First-principles data

vacuum-separated HfO2 (011) slab containing 8 cation planes and constructed from the nonpolar orthorhombic structure (space group Pbcn), indexing cell 4.9 Å × 5.7 Å × 5.2 Å, H2O uptake of 3 per 38 Å² per side
functional: one-shot HSE06 on r²SCAN+rVV10 orbitals and geometries
remark: not checked against measurements
relative energy (references: bulk monoclinic P21/c and free H2O, 0 K): 53.1 meV per cation
E_rel of the parent crystal (reference: bulk monoclinic P21/c): 65.4 meV per cation

polar o-phase (Pca21) ZrO2 (101) film with 8 layers of metal ions and vacuum on both sides, polar axis ∥ c, double-sided H2O adsorption at 5 per 37 Å² per face
functional: LDA on r²SCAN+rVV10 geometries
remark: not checked against measurements; includes the effect of the field from its faces' net charge; it may have no barrier to the lower form; only metastable
relative energy (references: bulk monoclinic P21/c and free H2O, 0 K): -336.0 meV per cation

polar o-phase (Pca21) Hf0.5Zr0.5O2 (010) film with 4 layers of metal ions and vacuum on both sides, polar axis along c, alternating Hf and Zr planes, 2 H2O adsorbed per 27 Å² surface cell on each side
functional: r²SCAN on r²SCAN+rVV10 geometries
remark: not checked against measurements
relative energy (references: bulk monoclinic P21/c and free H2O, 0 K): -18.2 meV per cation